Simulation summary

At the DFT-LDA level, InPd4Pt2(110) (C2/m, No. 12) (10.7 Å slab) shows a density of states within about 0.2 eV of the Fermi level of 1.253 states/eV per atom.
At the r²SCAN+rVV10 level, a two-dimensional structure of V2Sn2PtSe10 (Cm, No. 8) (1 layer thick) (remark: not the ground state) shows a density of states within about 0.2 eV of the Fermi level of 0.327 states/eV per atom, a spin polarisation near the Fermi level of 51.20 % and a largest spin moment on one atom of 1.621 μB.
According to GGA-PBEsol, the point defect Sr_Y in In6YCa (P4/mmm, No. 123) (1 out of 4) has a density of states within about 0.4 eV of the Fermi level of 0.472 states/eV per atom.
At the r²SCAN level, the point defect Ti_Sc (14-fold site) in AgSc3Mg4 (P4/mmm, No. 123) (1 out of 12) (remark: doubtful: the cells may be in different spin or electronic states, so their differences needn't come from the stated change) shows a density of states within about 0.4 eV of the Fermi level of 0.691 states/eV per atom.
At the GGA-PBEsol level, GaFrS2 (C2/c, No. 15) shows a volume of 31.1 Å³/atom.
According to HSE, Bi2Si2O7(110) (C2/m, No. 12) (5.6 Å slab) has a mean distance to the nearest neighbour of 1.729 Å, a distance between the film's outermost nuclei of 3.930 Å and a shortest distance between two atoms of 1.603 Å.
According to GGA-PBEsol, ZnMg3O4(100) (P4/nmm, No. 129) (4.5 Å slab) has an electron affinity of 3.73 eV.
According to WC, MoW4C5 (P-6m2, No. 187) has a density of states within about 0.4 eV of the Fermi level of 0.182 states/eV per atom.
At the GGA-PBEsol level, KLiMgO2 (C2/m) shows an elastic Debye temperature of 479.1 K.
According to r²SCAN, a neutral C vacancy (site 2 of 2) in Ti6TaAlC4 (P-6m2) (48-atom cell, from the pure elements) has a formation energy of 2.31 eV.
According to r²SCAN, the point defect Li_Zn (14-fold site) in Zn3Cu2Nb (P4/mmm, No. 123) (1 out of 12) has a lattice constant a of 2.853 Å, a lattice constant c of 9.973 Å, a mean distance from the doped site to its 14 nearest neighbours of 2.692 Å and a change in volume per atom of -0.291 %.
According to r²SCAN+rVV10, the point defect Sb_S (site 1 of 2) in a sheet of ZrS2Br2 (dopant: Sb, 25%) (remark: doubtful) has an electron affinity of 5.23 eV.
According to HSE, the point defect Na_In in fluorite-type In2Pt (1 out of 16) (remark: doubtful) has a substitution energy of 0.67 eV.
At the GGA-PBEsol level, BiGaSn5In (P4/mmm, No. 123) shows a density of 7.926 g/cm³, a mean distance to the nearest neighbour of 3.220 Å, a lattice constant a of 4.878 Å, a lattice constant c of 8.692 Å, a mean distance from In to its 12 nearest neighbours of 3.264 Å and a mean distance from Sn to its 12 nearest neighbours of 3.342 Å.
At the r²SCAN+rVV10 level, Cu2Sr3Ge3(010) (Cmcm, No. 63) (11.4 Å slab) shows a density of states within about 0.2 eV of the Fermi level of 0.690 states/eV per atom.
At the HISS level, the point defect Pb_In (site 1 of 2) in In2CdS2Se2 (C2, No. 5) (1 out of 10) (remark: doubtful) shows a calculated widest gap near the Fermi level of 0.814 eV. In experiments on undoped In2CdS2Se2 (phase not stated), the band gap is 1.95 eV (298 K).
At the DFT-LDA level, Al9W2Ti (Fmmm, No. 69) shows a density of states within about 0.4 eV of the Fermi level of 0.378 states/eV per atom and an energy of mixing from TiAl3 and WAl3 in the I4/mmm structure of -37.89 meV/atom.
At the PET-OMat-S (machine-learned potential) level, Zr4SiC2P (P-6m2) shows a shear modulus (Hill average) of 94.43 GPa, a Young's modulus (Hill average) of 235.7 GPa, an elastic constant C11 of 255.5 GPa, an elastic constant C12 of 93.59 GPa, an elastic constant C13 of 106.3 GPa and an elastic constant C33 of 280.9 GPa.
At the r²SCAN level, Sn substituting for Sb (site 3 of 3) in Sr2Pd3CuSb4 (P-4m2) (1 in 16) shows a density of states within about 0.4 eV of the Fermi level of 0.386 states/eV per atom.
At the GGA-PBEsol level, CuPd2Sc3(10-10) (P-3m1, No. 164) (11.9 Å slab) shows a surface energy of 1.52 J/m2.
According to r²SCAN, SnGe3STe2Se (P1, No. 1) has an elastic Debye temperature of 205.5 K.
According to r²SCAN, the point defect B_O (site 1 of 2) in hexagonal FeBaO3 (1 out of 18) (remark: doubtful) has a density of states within about 0.4 eV of the Fermi level of 0.305 states/eV per atom, a spin polarisation near the Fermi level of -10.57 % and a net spin moment of the cell of 24.73 μB.
At the MEAM (force field) level, the (010) surface of Fe4Co (Fmmm) (7.9 Å film) shows a surface energy of 2.30 J/m2.
According to optPBE-vdW, Ag2Ca (C2/c, No. 15) has a density of states within about 0.4 eV of the Fermi level of 0.398 states/eV per atom.
At the PET-OMat-S (machine-learned potential) level, SnPtMg (P-62m, No. 189) shows a shear modulus (Hill average) of 27.85 GPa, a Young's modulus (Hill average) of 75.65 GPa, an elastic constant C11 of 159.5 GPa, an elastic constant C12 of 93.29 GPa, an elastic constant C13 of 81.58 GPa and an elastic constant C33 of 77.07 GPa.
According to HSE, a thin (001)-oriented layer of Pd2Ti (around 9 angstroms thick, outermost palladium swapped out for gold) has a calculated band gap of 0.00 eV.
According to DFT-LDA, BiO2(001) (C2/c, No. 15) (14.6 Å slab) (remark: doubtful: it includes the strain energy of another functional's geometry) has a surface energy of 1.35 J/m2.
At the GGA-PBEsol level, AlCu2Ag(110) (P4mm, No. 99) (10.9 Å slab) shows a density of states within about 0.2 eV of the Fermi level of 0.335 states/eV per atom.
According to r²SCAN, the point defect In_Si (site 4 of 5) in SnSi9 (Cm, No. 8) (1 out of 45) (remark: doubtful) has a substitution energy of 0.95 eV.
At the r²SCAN level, ZnFeLa2O6 (R-3, No. 148) shows a lattice constant a of 5.570 Å and a lattice constant c of 13.31 Å.
At the HSE level, Ni substituting for Co in MoCoGa (F-43m) (1 in 8) (remark: doubtful: it includes the strain energy of another functional's geometry) shows a substitution energy of 0.26 eV.
At the r²SCAN level, GaNi2La2(100) (P4/mbm, No. 127) (10.8 Å slab) shows a mean distance to the nearest neighbour of 2.632 Å, a distance between the film's outermost nuclei of 10.19 Å and a shortest distance between two atoms of 2.421 Å.